r²SCAN predicts that a (100) slab of orthorhombic ordered Hg₀.₅Zn₀.₅Se (space group Pna2₁) (slab thickness = 3.6 Å) has an ionization potential of 5.74 eV.
r²SCAN gives a (11-20) slab of rhombohedral CsIF₆ (space group R-3) (slab thickness = 4.1 Å) a mean distance to the nearest neighbour of 2.126 Å, a distance between the film's outermost nuclei of 3.044 Å and a shortest distance between two atoms of 1.989 Å.